Computed values

formula & system & method & remark & Hirshfeld charge on the reacting N atom at the transition state [e] & Hirshfeld charge on the reacting O atom at the transition state [e] & Hirshfeld charge on the reacting H atom at the transition state [e] \\
\hline
amorphous Si$_{3}$N$_{4}$ surface terminated with 4.3 NH$_{2}$ and 4.3 NH per nm² & etch step (*N)2(*NH)SiF + H2O(g) → (*N)2SiF(OH)···*NH2 (H2O adding across the Si-N back bond (to *NH)), Si bound before reaction to one F (1.61 Å) and three N (1.70, 1.78 and 1.82 Å), 1.16 nm² in-plane cell & r2SCAN+rVV10 & one patch of a glass that a learned potential made; one site of one small amorphous model; the surface is metastable, as it has a lower form & -0.27 & -0.26 & 0.10 \\
amorphous Si2N2O with 1.7 NH2, 3.4 OH and 3.4 NH per nm² & etch step (*N)(*O)2Si(NH2) + H2O(g) → (*N)(*O)2Si(OH) + NH3(g) (H2O replacing NH2), at the Si that starts bonded to O at 1.63, O at 1.64, N at 1.71 and N at 1.72 Å, whose 1.71 Å bond breaks, 1.18 nm² cell & r2SCAN+rVV10 & one patch of a glass that a learned potential made; one site of one small amorphous model; the surface is metastable, as it has a lower form & -0.17 & -0.28 & 0.10 \\